compound, space group, system, functional, remark, result
ordered Sn0.25Si0.25Ge0.5, P3m1, uniaxial [11-20] strain of +1.2%, DFT-PBE, -, energy relative to the unstrained structure 1.157 meV atom⁻¹; longitudinal stress in uniaxial tension (+) or compression (−) 1.163 GPa
Pb2Ag2CTe, P-6m2, -, DFT (LDA), -, "near-Fermi-level density of states (DOS, window half-width ≈ 0.2 eV) 0.292 states/eV per atom"
Pb3HfTi2O9, P4mm, -, MACE-MPA-0 (machine-learned potential), -, c44 6.05 GPa; Hill-averaged Poisson ratio 0.356
TaS2 (tantalum disulfide), -, "atomically thin sheet, in-plane ε_xx = ε_yy = -1.6%", DFT-PBEsol, -, theoretical band-gap energy 0.00 eV
GaAlNAs, P3m1, in the GaAlNP lattice, DFT-PBEsol, -, mean nearest-neighbour (NN) spacing 2.022 Å; average As-site bond length (4 nearest neighbors) 2.324 Å
ordered Mg0.25Cd0.25Zn0.5O, P3m1, -, DFT-PBEsol, doubtful: it includes the strain energy of another functional's geometry, formation energy -1.61 eV atom⁻¹
InGaAlAs3, Cm, -, PBE0@PBE, -, theoretical minimum direct band gap 1.617 eV
sodium magnesium yttrium selenide (Na3MgYSe4), P-43m, -, PET-OMat-S (machine-learned potential), without LO-TO splitting, maximum zone-center phonon frequency (no LO-TO splitting) 269 cm-1